Simulation summary

Ga5Nb2Pd (space group C222); r2SCAN; average nearest-neighbor distance around Ga (CN = 12) 2.831 Å
ScIn2GaN4 (space group P3m1); PET-MAD-S 1.6 (machine-learned potential); κl,avg (300 K) 48.29 W m-1 K-1; 300 K lattice thermal conductivity (LTC) transverse to the c axis 55.95 W m-1 K-1; lattice thermal conductivity in the c direction at 300 K 32.97 W m-1 K-1; lattice thermal conductivity (κxx + κyy + κzz)/3 at 300 K with one isotope per element 48.90 W m-1 K-1
AlF6Rh (space group R-3); HSE06; min. optical phonon freq. at Γ (imag. as negative) 143.1 1/cm
Cu4S3Se5Si2Zn2 (space group P1); GW (G₀W₀@HSE06); calculated bandgap energy 2.18 eV
Ca2O3Zn (space group Immm); LDA (remark: without LO-TO splitting); top zone-centre optical mode 722 1/cm
NiPtRu4 (space group Cmmm); LDA; average DOS within approximately ±0.2 eV of the Fermi level 0.972 states/eV per atom
Hg5Se4Te (space group R3m); PBEsol+D3(BJ)+U; calculated bandgap energy 0.00 eV
InZn3 (space group I4/mmm), in the Pd3In lattice; HSEsol+SOC; calculated bandgap energy 0.00 eV
O6PdY2Zn (space group R-3); HSE06; electron effective mass 1.51 m0
BaFe2SbAs (space group I4mm), on the lattice of BaMn2SbAs; HSE06 (remark: doubtful: it relaxed to a cell whose proportions differ from the given one's by over 8%); calculated bandgap energy 0.00 eV
N4ScZr3 (space group Cmmm); PBEsol (remark: without LO-TO splitting); top zone-centre optical mode 537 1/cm
Al2InN4Sc (space group P-4m2), (100)-plane biaxial strain: +2.4%, cell clamped out of plane; DSH; calculated bandgap energy 3.03 eV
B4HfTi (space group P6/mmm); PBEsol; bulk modulus 264 GPa
Au2CaIn (space group P4/mmm); GAM; second-order elastic constant C13 37.31 GPa; second-order elastic constant C33 63.82 GPa; second-order elastic constant C44 31.79 GPa; VRH Poisson's ratio 0.277; speed of sound (longitudinal, polycrystalline) 2.814 km s⁻¹; transverse sound velocity vt of the polycrystalline aggregate 1.564 km s⁻¹
NbW7 (space group P4/mmm); GFN1-xTB (tight binding); volume 16.7 Å3/atom
Mg6TeS5 (space group Cm); LDA; direction-averaged optical dielectric constant 4.487; direction-averaged n(0) 2.118